{"compound": "polar orthorhombic (Pca21) ZrO2 with Sc on 6.25% of the cation sites and compensating vacancies on 1.56% of the O sites", "system": "(001) film at +1% biaxial strain, one quasi-random Zr30Sc2O63 cell", "method": "DFT-r2SCAN", "remark": "not checked against measurements", "mean strain-clamped static permittivity, electronic plus ionic": 26.8, "film k value (static, out-of-plane, fixed strain)": 28.9, "ε∞ (mean)": 4.97, "low-frequency dielectric constant along [100], the long axis, at constant strain": 22.2, "low-frequency dielectric constant along [010], clamped cell": 29.1, "polar-axis (c) static dielectric constant, strain-clamped": 28.9}
{"compound": "the gas-phase dissociation IrOCl3⁺ → IrCl3 + O⁺", "method": "ωB97M-V//ωB97X-D3(BJ)", "remark": "not checked against measurements", "reaction energy for dissociation at 0 K [eV]": 7.32}
{"compound": "freestanding HfO2 membrane with (001) faces and 6 cation layers, derived from the polar oIII polymorph (Pca2_1)", "system": "Si-doped in the outermost cation plane of the positive polar face, 1 Hf replaced per 1×2 cell of 52 Å², 2 OH⁻ per cell added to that face and 2 H⁺ to the negative face, polar axis c", "method": "PBEsol on r2SCAN+rVV10 geometries", "remark": "not checked against measurements; sensitive to the arrangement of H", "Δ[E_vac(+P face) − E_vac(−P face)] on doping [eV]": -0.22}
{"compound": "beta-N4Si3", "space_group": "P63/m", "system": "pair made of carbon incorporated on the nitrogen sublattice and an interstitial oxygen atom (C_N–O_i), charge 0, spin 1/2, on the N site with 3 Si at a mean 1.74 Å, about Cs symmetry, nucleus: N with 3 Si at 1.73 to 1.75 Å, 3.38 Å from the atom with the most spin, mean of 2 alike", "method": "r2SCAN on HSE06 geometries", "remark": "in a test radical the isotropic part was over 25% off the all-electron value", "¹⁴N isotropic hyperfine coupling constant [MHz]": 5.99, "¹⁴N anisotropic hyperfine constant b (A∥ = a + 2b) [MHz]": 1.07}
{"compound": "In-Ga-Zn oxide (amorphous, 3:1:1 metal atomic ratio)", "system": "O atom (bonded to 2 In and 1 Ga; 2.53 Å from the defect) at interstitial H (charge -1; as a hydroxyl; nearest metals Ga at 2.5 Å, In at 2.7 Å, In at 3.0 Å, In at 3.0 Å and In at 3.3 Å)", "method": "DFT-r2SCAN", "remark": "not checked against measurements; a learned potential made the glass; it may ionize in a larger cell; metals trap two of the electrons, and in HSE06 such forms are almost never as stable as charge +1; includes a lasting rearrangement of the glass; without the cell's charged background, about 0.2 eV higher per unit of positive charge; with the core hole its sign may differ", "O 1s XPS binding energy shift (initial-state approximation) referenced to the mean of all O sites in the defect-free film [eV]": -0.61, "initial-state O 1s core-level shift (CLS) from the same atom's binding energy in the pristine structure [eV]": -0.40}
{"compound": "amorphous InGaZnO4", "system": "O atom (bonded to 3 Ga; 3.92 Å from the defect) at an O vacancy (charge 0; the missing O was bonded to 3 In and 1 Ga; nearest metals In at 1.5 Å, In at 2.1 Å, Ga at 2.5 Å, In at 2.8 Å and Ga at 3.5 Å)", "method": "HSE06 on r2SCAN geometries", "remark": "such values missed their lab check; a learned potential made the glass", "¹⁷O quadrupole coupling constant (C_Q) [MHz]": 6.74}
{"compound": "SrTiO3 in its perovskite form", "system": "(111) film clamped to the lattice of SrMoO3, space group Cc, pseudocubic axes a ≤ b ≤ c", "method": "DFT-PBEsol", "remark": "the same calculation in r2SCAN+rVV10 missed its lab check; functionals give different space groups; the cell is polar, so this may be a frozen ferroelectric's response; r2SCAN+rVV10 missed a lab check of how strain shifts anatase's soft mode; omits the quantum motion that keeps real SrTiO3 non-polar", "wavenumber of the soft transverse optical phonon polarised along a [cm-1]": 34, "frequency of the soft mode polarized along b [cm-1]": 38, "soft-mode frequency (E ∥ c) [cm-1]": 34, "soft-mode fraction of the ionic dielectric constant along a": 0.23, "soft-mode dielectric strength normalised to the sum over all polar phonons (E ∥ b)": 0.38, "soft-mode fraction of the ionic dielectric constant along c": 0.14}
{"compound": "excess carbon atom in a-W2N", "system": "single-cell value without ZPE, topmost saddle of the optimal percolation path, neighbors W (1.92 Å), W (1.99 Å), W (2.01 Å)", "method": "RPBE on rescaled r2SCAN geometries", "remark": "not checked against measurements; for H in metallic glasses such barriers are mostly above the measured ones; a learned potential made the glass", "activation energy of permeation (per atom, from diamond) [eV]": 1.79}
{"compound": "amorphous SiO2 with 4.1 Si-CH3 per nm²", "system": "Hf atom (bonded to 4 Cl, and to 2 O of the surface) of intact adsorbed HfCl4, coverage 0.69 per nm²", "method": "r2SCAN on r2SCAN+rVV10 geometries", "remark": "one small patch, and a learned potential made the glass; at best metastable, as a reacted form is lower", "Bader atomic charge q(Hf) in the electronic ground state [e]": 2.43, "q_Bader(Hf) with the core hole (hole charge included) [e]": 2.44, "number of electrons gained by the adsorbate on core-hole formation from Bader analysis, which overestimates the charge transfer": 0.15}
{"compound": "isolated Cs atom on a suspended pristine 1H-NbS2 monolayer", "method": "r2SCAN+rVV10 on rev-vdW-DF2 geometries", "remark": "not checked against measurements; noisy, as this method makes the sheet falsely magnetic", "Eb for penetration through the sheet, from the landing site [eV]": 14.78}
{"compound": "a-HfO2 (6.7 OH/nm²)", "system": "reaction OH* + BuCCH → C6H9* + H2O (BuCCH = 1-hexyne), 1.19 nm² surface unit cell", "method": "ωB97M-V//r2SCAN+rVV10", "remark": "r2SCAN+rVV10 missed its lab check on barriers; one patch of a glass that a learned potential made", "activation energy Ea referenced to the adsorbed state [eV]": 1.14, "ETS relative to the separated reactants [eV]": 0.10}
{"compound": "amorphous Ga-Zn oxide (Ga:Zn = 1:1)", "system": "Ga atom (neighbours O at 1.85, 1.87 and 1.90 Å; nearest metal Zn at 2.98 Å; 1.88 Å from the defect) with the most spin in its sphere at an O vacancy (charge +1; the missing O was bonded to 3 Ga; nearest metals Ga at 1.9 Å, Ga at 2.3 Å, Zn at 2.8 Å, Ga at 3.0 Å and Zn at 3.4 Å)", "method": "LAK on r2SCAN geometries", "remark": "a learned potential made the glass; this form is never the stable one in HSE06", "Ns↑ − Ns↓ in the atom's PAW sphere [electrons]": 0.146, "p-electron spin moment of the atom within its PAW sphere [electrons]": 0.112, "local d spin magnetization in the PAW sphere [electrons]": 0.001}
{"compound": "SiO2 on 4H-SiC(11-20)", "system": "C atom (bonded to 4 Si at 1.82 to 1.88 Å; 1.8 Å from the defect's centre; 2.3 Å into the 4H-SiC from the interface) at a Si dangling bond (backed by three C) (charge 0; spin moment 1 μB; 0.8 Å into the 4H-SiC from the interface) in a stack", "method": "HSE06 ΔSCF", "remark": "atoms' shifts narrowly missed their lab check; one small model of the interface; the mean of any spin-split line", "ΔBE (C 1s, same atom, with defect minus without) [eV]": 0.04}
{"compound": "Ta cluster with 5 atoms on Al(111)", "system": "unreacted adsorbed state", "method": "DFT-PBEsol", "remark": "the same calculation in r2SCAN+rVV10 missed its lab check; a larger cell may hold a lower, longer shape; rests on an intact structure that is metastable against reacting with the surface", "energy of the heaped or upright form less the flat-lying form [eV]": 0.03}
{"compound": "bare W(110) surface", "system": "ordered monolayer of the carboxylic acid C12H24O3 (R-COOH → RCOO* + ½ H2, R = 11-hydroxyundecyl), surface density 4.04 molecules per nm², 2 in each cell", "method": "rev-vdW-DF2", "gauche defect count of the molecular tails [per cell]": 0, "mean number of adsorbate–substrate bonds [per molecule]": 2, "mean d(O_mol–W_surf) [angstrom]": 2.10}
{"compound": "one Cu atom filling a monovacancy 5.2 Å beneath the Mo(111) surface", "method": "rev-vdW-DF2", "remark": "run without spin, though it may be magnetic", "Cu height above the topmost atoms of the clean surface [angstrom]": -5.18, "Cu off-centering distance [angstrom]": 0.01, "r(Cu–nearest Mo) [angstrom]": 2.65, "partial charge on Cu from Bader analysis [e]": -0.35, "maximum host-atom displacement [angstrom]": 0.05}
{"compound": "Si dangling bond back-bonded to three O atoms near the interface of SiO2 on Si0.75Ge0.25(001) strained to Si", "system": "3.6 Å into the amorphous SiO2 from interface 2, total charge 0, reaction: Si-H + HF → Si-F + H2", "method": "r2SCAN + transition-state theory with a kT/h prefactor", "remark": "one path at one site in one model; the products have a lower arrangement; not checked against measurements", "log10 of the reverse-reaction rate per second with zero-point vibrational energy correction, 125 °C": -20.2, "log10 of the reverse-reaction rate per second with zero-point vibrational energy correction, 400 °C": -6.5}
{"compound": "the reactant complex of the gas-phase reaction CH3CH2SH + Si(OH)(OSiH3)3 → H2O + Si(OSiH3)3(SCH2CH3)", "system": "singlet; second reactant: a molecular model of a lone silanol; surface modeled: silica", "method": "PBE0-D3(BJ)//ωB97X-D3(BJ)", "remark": "not checked against measurements", "ΔH(298 K) relative to separated reactants [kJ/mol]": -31.2}
{"compound": "gas-phase ion-pair formation e⁻ + ZnEt(CF3) → Zn(CF3)⁻ + C2H5⁺ + e⁻", "method": "PBE0-D3(BJ)//ωB97X-D3(BJ)", "remark": "not checked against measurements", "thermodynamic threshold (T = 0 K) [eV]": 9.28}
{"compound": "Si-Si bond breaking by HF in the presence of H3O⁺ in water for silicon modeled as a Si(SiH3)F2-SiH3 cluster", "system": "3 more waters included explicitly, 1 mol dm⁻³ etchant with its components already associated, proceeds associatively", "method": "DLPNO-CCSD(T)/CBS//B3LYP-D4 plus ωB97M-V/SMD solvation", "remark": "this method missed its lab check", "activation free energy at 25 °C (largest rise from the reactants or any earlier minimum) [kJ/mol]": 119.3, "log10 of the pseudo-first-order Eyring rate constant per bond in s⁻¹ at 25 °C and 1 mol/L preassociated etchant": -8.1}
{"compound": "GaN(10-10) surface terminated by one NH2 per top-layer Ga and one H per top-layer N", "system": "reaction N-GaMe2* + H → N-GaMe(CH2)* + H2 (hydrogen abstraction by a radical; following N-H* + GaMe3 → N-GaMe2* + CH4; the grafted Ga is bonded to one N and one NH2 of the surface), surface cell area 0.99 nm²", "method": "RPBE//r2SCAN+rVV10", "remark": "not checked against measurements", "adsorption energy of the reactant before it reacts (negative values mean binding) [eV]": 0.11, "energy of reaction between isolated reactants and isolated products [eV]": -0.24, "reaction energy from separated reactants to separated products, best site found [eV]": -0.28, "reaction energy ΔE, separated reactants → adsorbed products (before desorption) [eV]": -0.22, "energy of desorption of the gaseous product [eV]": -0.02}
{"compound": "*CH2NH2 → *CH2NH + *H over Ni(111)", "method": "optB88-vdW//rev-vdW-DF2", "remark": "not checked against measurements", "energy change of the surface reaction, each species adsorbed on its own [eV]": 0.11}
{"compound": "wurtzite GaN with Mg on 25% of the cation sites and Nb on 12.5% of the cation sites", "system": "stress-free, one quasi-random Ga30Mg12Nb6N48 cell", "method": "DFT-r2SCAN", "remark": "not checked against measurements", "clamped static relative permittivity perpendicular to the c axis": 10.90, "εzz (static, z ∥ c) at constant strain": 12.89}
{"compound": "bixbyite In2O3", "space_group": "Ia-3", "system": "interstitial arsenic atom (As_i)", "method": "DFT-r2SCAN", "As–O nearest-neighbour bond length for charge +5 [angstrom]": 1.85, "As–O nearest-neighbour bond length for charge +3 [angstrom]": 1.82}
{"compound": "gaseous SnH3(CF3)", "system": "name: trihydrido(trifluoromethyl)tin", "method": "binary-encounter-Bethe (BEB) theory on Hartree-Fock orbitals with an ωB97M-V threshold", "remark": "not checked against measurements", "Maxwellian EII rate coefficient at kT_e = 2 eV [m³/s]": 9e-17, "Maxwellian EII rate coefficient at kT_e = 3 eV [m³/s]": 9.6e-16, "Maxwellian EII rate coefficient at kT_e = 5 eV [m³/s]": 7.8e-15, "Maxwellian EII rate coefficient at kT_e = 10 eV [m³/s]": 4.8e-14}
{"compound": "NW2", "space_group": "I41/amd", "system": "randomly distributed substitutional Al on W sites, W-site fraction 9%, overall site fraction 6.2/100", "method": "DFT-PBEsol", "g(EF), electronic density of states per atom at the Fermi level [states/(eV atom)]": 0.45}
{"compound": "gas-phase reaction SnH2(NMe2)2 → SnH2(NMe2) + NMe2", "method": "ωB97M-V//PBE0-D3(BJ)", "remark": "not checked against measurements", "ΔH_diss(298 K) of the bond [kJ/mol]": 242.6, "ΔrG (298 K, 1 bar) [kJ/mol]": 185, "ΔrG (500 K, 1 bar) [kJ/mol]": 144, "ΔrG (700 K, 1 bar) [kJ/mol]": 104}
{"compound": "amorphous In-Ga-Zn oxide (In:Ga:Zn = 3:1:2)", "system": "Zn atom (bonded to 6 O at 1.98 to 2.34 Å), defect-free, quenched sample 5", "method": "r2SCAN with semicore states", "remark": "such values missed their lab check; a learned potential made the glass", "⁶⁷Zn C_Q [MHz]": 14.6}
{"compound": "anatase O2Ti", "space_group": "I41/amd", "system": "titanium-site vacancy (V_Ti), lowest-energy structure taken separately for each charge", "method": "DD-r2SCAN", "remark": "a doubtful state; the supercell may bias an open shell's anisotropy; not checked against measurements", "minimum principal component of the elastic dipole tensor for q = 0 (positive = expansive) [eV]": 6.0, "intermediate principal elastic dipole component, charge 0 (sign convention: positive = expansive) [eV]": 8.1, "largest eigenvalue of the defect force-dipole tensor at charge 0 (positive when the defect expands the lattice) [eV]": 10.2}
{"compound": "bare alpha-Al2O3 (0001)", "system": "F atom (in CF; bonded to C) of reacted CF2 (split into CF (on Al and O) and F (on Al)), coverage = 0.73/nm2", "method": "PBEsol ΔSCF on r2SCAN+rVV10 geometries", "remark": "its lab check passed, but had no case like this; other products may be lower", "F 1s binding energy (referenced to the vacuum level of the adsorbate-free surface, calibrated to one measured line) [eV]": 692.63}
{"compound": "SiH(NMe2)3 adsorbed on Si(110), with one H on each top Si atom", "system": "coverage 0.80 per nm², intact", "method": "HSE06-D3//r2SCAN+rVV10", "remark": "not checked against measurements", "binding energy to the surface (negative if bound) [eV]": -0.64}
{"compound": "the gas-phase dissociative ionization e⁻ + MoCpMe(CO)3 → MoCp(CO)3 + CH3⁺ + 2 e⁻", "method": "ωB97M-V//ωB97X-D3(BJ)", "remark": "not checked against measurements", "thermodynamic threshold (T = 0 K) [eV]": 11.67}